First-principles data

Within DD-PBE0 on HSE06 geometries, interstitial O in wurtzite GaN [P63mc] (charge -1, spin 1/2, about Cs symmetry, nucleus: Ga with 4 N at 1.94 to 2.01 Å and 1 O at 2.11 Å, 1.94 Å from the atom with the most spin, mean of 2 alike) (remark: this charge is never the stable one; the isotropic part lacks core polarization) is found to have a Fermi contact term for ⁶⁹Ga of -52.3 MHz and an anisotropic part (A∥ − a_iso)/2 of the ⁶⁹Ga hyperfine interaction of 2.40 MHz.